compound, symmetry, method, electronic DOS in a window of about ±0.2 eV centered on the Fermi energy [states/eV per atom], G_H [GPa], Young's modulus (Voigt–Reuss–Hill average) [GPa], Poisson's ratio (Voigt–Reuss–Hill average), longitudinal wave velocity of the polycrystalline aggregate [km/s], polycrystalline transverse sound velocity [km/s]
monoclinic RuO2, No. 12, r2SCAN, 0.507, 64.00, 172.8, 0.350, 6.471, 3.106